Computed values

GW (G0W0 from PBE) gives tetragonal Al1 B1 N2 (P-4m2) a calculated band gap of 4.52 eV.

DFT-PBE predicts that rhombohedral Si2 Y1 (R-3m) (on the lattice of CaSi2) has a near-Fermi-level density of states (DOS, window half-width ≈ 0.2 eV) of 0.457 states/eV per atom and an average Fermi velocity of 5.362 10⁵ m/s.